DFT results

2H-MoS₂ [P6₃/mmc], W substituting for Mo next to O substituting for S (W_Mo–O_S), 2H polytype, experimental lattice constants, charge state 0
functional: r²SCAN
remark: such values missed their lab check, which had only other elements
initial-state S 2p binding-energy shift from the perfect crystal (mean over 2 atoms 3.9 Å from the defect's centre): 0.06 eV
initial-state Mo 3d binding-energy shift from the perfect crystal (one atom 4.0 Å from the defect's centre): 0.00 eV
initial-state S 2p binding-energy shift from the perfect crystal (mean over 2 atoms 4.0 Å from the defect's centre): -0.03 eV
initial-state S 2p binding-energy shift from the perfect crystal (mean over 2 atoms 4.5 Å from the defect's centre): 0.05 eV